compound  symmetry  case  method  remark  result
interstitial As at the Σ5 (210)[001] symmetric tilt grain boundary in diamond-cubic Si  -  in charge state 0, with 0.99 nm² of boundary area per solute atom  r2SCAN meta-GGA  not checked against measurements  E_seg,min (from a bulk Si interstitial site, negative if bound) -1.78 eV
*CHCH2CH2C → *CCH2CH2C + *H over Ir(211)  -  -  rev-vdW-DF2  this method missed its lab check  activation energy from the adsorbed reactant 0.33 eV
RuAl  Pm-3m, no. 221  free-standing (100) slab, 0.45 nm thick,, 3-atomic-layer slab with two Al-terminated surfaces  r2SCAN meta-GGA  magnetic here, unlike the bulk, perhaps spuriously  density of states at the Fermi level 0.438 states/(eV atom)
(La, N) co-substituted perovskite CaTiO3 (1 La on Ca sites and 1 N on O sites per 8 formula units)  -  most favorable arrangement found, cell and ions relaxed, space group P1, referred to pseudo-cubic axes a ≤ b ≤ c  r²SCAN+rVV10  not checked against measurements; functionals disagree on how polar it is; includes local shifts around the defects  average Ti polar off-centering along a 0.014 Å; mean Ti polar displacement ⟨ub⟩ 0.034 Å; average polar displacement of Ti along c 0.003 Å
In-Zn-O in the amorphous phase (In:Zn at. ratio 1:3)  -  Zn atom (bonded to 5 O; to 3 O without the defect; 3.73 Å from the defect) at an O vacancy holding one H (charge -1; as H on metal; the missing O was bonded to 1 In and 3 Zn; nearest metals Zn at 1.9 Å, Zn at 2.0 Å, Zn at 2.1 Å, In at 2.1 Å and Zn at 3.0 Å)  LAK on r²SCAN geometries  such values missed their lab check; a learned potential made the glass; it may ionize in a larger cell; metals trap two of the electrons, and in HSE06 such forms are almost never as stable as charge +1  ⁶⁷Zn quadrupolar coupling constant C_Q 16.7 MHz
[Cu(H2O)4]+ in water  -  tetrahedral geometry, singlet state  B3LYP-D4/C-PCM with no outer waters  -  shortest Cu–OH2 bond length 2.130 Å; longest Cu–water bond distance 2.171 Å
reaction Rh(acac)(CO)2* → Rh(acac)(CO)* + CO* on Rh(111) precovered with 23.5 B per nm²  -  1.57 nm² cell, acac: acetylacetonate  harmonic transition-state theory on RPBE//rev-vdW-DF2  the layer has a lower arrangement that the search missed; the surface itself rearranges; the search may have missed a lower arrangement of the layer; only an estimate, as no saddle converged; may be too fast, as any rise to the separated fragments isn't counted  reactive sticking coefficient at 300 °C (log10) -4.1
gas-phase dissociative electron attachment e⁻ + ZrF(NMe2) → Zr(NMe2) + F⁻  -  -  CCSD(T)//ωB97X-D3(BJ)  not checked against measurements; a ground state's spin is unsure  thermochemical threshold at 0 K 3.20 eV
third transition state in the aqueous oxidation of the Ga-P bond of Ga(OH)2(H2O)-PH2 (a cluster model of GaP) by H2O2 with H3O⁺  -  3 further explicit waters, etchant at 1 mol/L, its parts already together, multistep oxidation; at this point: Ga-O forms  ωB97M-V/SMD//B3LYP-D4  -  Wiberg index of the scissile Ga–P bond to the leaving group 0.79; central Ga atomic charge (IAO) 1.11 e; IAO atomic charge on the departing P atom 0.96 e; WBI of the forming Ga–O bond 0.11
Ir3 adsorbed on NH2-terminated α-cristobalite SiO2(101) with 4.9 groups per nm²  -  no chemical reaction with the support  r²SCAN+rVV10  this method missed its lab check; may include a change of the surface itself; the surface is metastable, as it has a lower form  energy of the heaped or upright form less the flat-lying form 0.42 eV
the reaction Ti(CH3NCH2)(N(CH3)2)Cl2* → Ti(N(CH3)2)Cl2* + CH3NCH2* on Si/Ti-terminated C54-TiSi2(131) (axes a < b < c)  -  -  r²SCAN+rVV10//rev-vdW-DF2  this method puts whole depositions too far uphill  reaction energy for separately adsorbed reactants and products -0.82 eV
elementary step CF3C(O)2CHC(CF3)O* + * → CHC(CF3)O* + CF3C(O)O* on Ru(0001)  -  -  RPBE//rev-vdW-DF2  not checked against measurements  reaction energy for separately adsorbed reactants and products -1.29 eV
I atom loss from gas-phase CHI2⁻ to give CHI⁻  -  -  ωB97M-V//ωB97X-D3(BJ)  not checked against measurements  ΔE of dissociation at 0 K 2.61 eV
a-TiO2  -  one Ar atom, bottleneck geometry for a single cell: centre to nearest atom of the empty glass 1.36 Å, ring composition 5 Ti and 5 O, shortest guest–glass separation Ar···O 2.40 Å  transition-state theory on r²SCAN+rVV10  not checked against measurements; a learned potential made the glass; uncertain by an order of magnitude or more; a real film may be far more permeable  log_10 of the 25 °C dilute-gas permeability through that cell, expressed in mol s⁻¹ m⁻¹ Pa⁻¹ -80.1; log_10 of the 200 °C dilute-gas permeability through that cell, expressed in mol s⁻¹ m⁻¹ Pa⁻¹ -55.7; log_10 of the 400 °C dilute-gas permeability through that cell, expressed in mol s⁻¹ m⁻¹ Pa⁻¹ -43.3
hexafluoroacetylacetone (enol) adsorbed on bare Ni(111)  -  coverage 1.20 per nm², intact  r²SCAN+rVV10  -  shortest interfacial O-Ni bond, adsorbate O to substrate Ni 2.01 Å; shortest interfacial C-Ni bond, adsorbate C to substrate Ni 1.93 Å; largest Δr(C–O) upon adsorption 0.133 Å; largest C-C bond length change upon adsorption 0.083 Å; largest Δr(O–H) upon adsorption -0.035 Å
Σ43 (335)[1-10] symmetric tilt grain boundary in CsCl-type RhAl  -  -  r2SCAN meta-GGA  -  minimum Al-Al distance 2.41 Å; nearest-neighbor Al-Rh distance (shortest) 2.42 Å; minimum Rh-Rh distance 2.69 Å
wurtzite GaN  -  N_i center, charge -1, atom: N with 1 N at 1.45 Å and 2 Ga at 1.82 Å, bonded to the defect's own N  HSE06 ΔSCF on r²SCAN geometries  such values missed their lab check  N 1s core-level binding energy shift from the defect-free crystal -1.27 eV
orthorhombic Ta3N5  -  As_N center, occupying 8f with 4 Ta neighbours at an average 2.12 Å  r2SCAN meta-GGA  this charge state isn't settled  distance between As and its nearest neighbor N in the +3 charge state 1.94 Å; off-center displacement of As (charge state +3) 2.24 Å; distance between As and its nearest neighbor N in the 0 charge state 2.00 Å; off-center displacement of As (charge state 0) 2.04 Å
FCC Ir (111) / C11b MoSi2 (110) heterostructure  -  ordered bottom → top, 3:1 lateral supercell, strained ≤2.2%, close-packed directions in parallel  DFT (PBEsol)  the same calculation in r2SCAN missed its lab check; an idealized interface  work of adhesion between the lower Ir and the upper MoSi2 4.87 J m⁻²
substitutional Zr on one Al site 4.7 Å below the Al-terminated θ-CuAl2(001) surface  -  -  RPBE on rescaled rev-vdW-DF2 geometries  the same calculation in rev-vdW-DF2 missed its lab check on pure metals  substitution energy of Zr for Al relative to bulk Zr and bulk Al -0.52 eV
the gas-phase reaction SiI3N(C(CH3)(NCH3))(CH3) → CH3NC(CH3)NCH2 + SiHI3  -  -  r²SCAN-D4//PBE0-D3(BJ)  the same calculation in ωB97M-V missed its lab check on main-group barriers  single-step activation enthalpy at 298 K 217.0 kJ/mol
a-InGaZnO (In:Ga:Zn = 1:3:2)  -  Ga atom (bonded to 4 O; 3.64 Å from the defect) at an O vacancy holding one H (charge +1; as H on metal; the missing O was bonded to 3 Ga; nearest metals Ga at 1.7 Å, Ga at 2.0 Å, Ga at 2.2 Å, Ga at 3.5 Å and Ga at 3.5 Å)  r2SCAN meta-GGA  such values missed their lab check; a learned potential made the glass  ⁷¹Ga quadrupolar coupling constant C_Q 16.5 MHz; EFG asymmetry parameter η 0.50
a shorted capacitor of wurtzite Al0.67Sc0.33N (0001) between Zr-ended ZrN(111) electrodes  -  8 cation planes thick, ordered alloy with zigzag chains of the rarer cation, rock-salt ZrN strained to fit the film, abrupt single-domain model, planes counted from the interface that the polarization points away from  r²SCAN+rVV10  not checked against measurements  g(EF) for cation layer 7 0.0046 per eV per cation; g(EF) for cation layer 8 0.014 per eV per cation
outward transport of chlorine atoms at the NiSi2 (111) facet terminated by silicon  -  chlorine at 2.0 atoms per nm², moving from its lowest energy minimum at depths of 2.58 to 5.16 Å to its lowest at depths up to 2.58 Å  BEEF-vdW on rescaled rev-vdW-DF2 geometries  not checked against measurements; a whole plane shifted sideways, so it may depend on the slab's size  overall barrier height excluding zero-point energy 0.29 eV
bare amorphous HfO2 surface  -  ligand transfer O* + TiF4 → O-TiF3* + F*, which hands F to a top Hf atom (originally bonded to 5 O), cell area 1.19 nm²  HSE06-D3(BJ)//r²SCAN+rVV10  not checked against measurements; a ligand has nearly transferred in the adsorbed state; one patch of a glass that a learned potential made  adsorption energy before reaction (negative if bound) -3.25 eV
amorphous InGaZnO4  -  Ga atom (bonded to 4 O; 2.48 Å from the defect) at an O vacancy holding two H (charge +2; as one H on metal and a hydroxyl; the missing O was bonded to 1 In, 1 Ga and 1 Zn; nearest metals Zn at 1.9 Å, Ga at 2.0 Å, In at 2.5 Å, Ga at 2.7 Å and Ga at 3.1 Å)  r2SCAN meta-GGA  not checked against measurements; a learned potential made the glass; without the cell's charged background, about 0.2 eV higher per unit of positive charge; with the core hole its sign may differ  Ga 1s XPS binding energy shift (initial-state approximation) referenced to the mean of all Ga sites in the defect-free film 0.68 eV; Ga 1s binding energy shift in the initial-state approximation, relative to the same atom without the defect 0.59 eV
polar orthorhombic (Pca21) ZrO2 with La on 6.25% of the cation sites and Ta on 6.25% of the cation sites  -  (001) growth plane, 0% biaxial strain, disorder represented by a single quasi-random Zr28La2Ta2O64 supercell  r²SCAN+rVV10  -  effective number of nearest neighbors of O 3.3; mean bond length of oxygen atoms 2.144 Å
L10 PtCd  -  -  PBEsol + Boltzmann transport  the same calculation in r2SCAN missed its lab check  ρa(673 K), phonon-limited 9.85 μΩ·cm; electrical resistivity due to phonon scattering at 673 K, current along c 5.79 μΩ·cm; direction-averaged phonon-limited resistivity at 673 K 7.99 μΩ·cm
Al3Nb  I4/mmm, no. 139  randomly located aluminum vacancy defects (V_Al), D0_22 phase, defects on 16% of Al sites, or 12.0 per 100 total sites, no lattice vibrations, isotropic average  r²SCAN + Kubo-Greenwood on PBEsol geometries  not checked against measurements; the host has few or slow carriers, so it may be off severalfold; the lattice partly rebuilt itself on relaxing; a cell changed shape, which a film might not allow; not fully relaxed  ρ_res 251 μΩ·cm; residual electrical resistivity normalized by defect concentration 21 μΩ cm per % of sites
wurtzite AlN co-doped with In (12.5% of cation sites) and La (12.5% of cation sites)  -  cell and ions relaxed to zero stress, single Al36In6La6N48 SQS cell  r²SCAN+rVV10  this method missed its lab check  k_t² 6.6 %
amorphous In-Ga-Zn oxide (In:Ga:Zn = 1:1:4)  -  O atom (bonded to 2 In and 2 Zn; 2.84 Å from the defect) at interstitial H (charge -1; as H on metal; nearest metals In at 1.8 Å, In at 2.0 Å, Zn at 3.0 Å, Zn at 3.0 Å and Zn at 3.2 Å)  LAK on r²SCAN geometries  such values missed their lab check; a learned potential made the glass; usually not the lowest form at this charge; includes a lasting rearrangement of the glass  ¹⁷O quadrupole coupling constant (C_Q) 2.03 MHz
amorphous In-Ga-Zn oxide (In:Ga:Zn = 1:1:2)  -  Zn atom (bonded to 4 O; 2.74 Å from the defect) at interstitial H (charge -1; as H on metal; nearest metals Zn at 1.7 Å, Zn at 1.9 Å, In at 2.2 Å, Zn at 2.7 Å and Ga at 3.5 Å)  r2SCAN meta-GGA  such values missed their lab check; a learned potential made the glass; usually not the lowest form at this charge  ⁶⁷Zn quadrupolar coupling constant C_Q 24.7 MHz; EFG asymmetry parameter η 0.42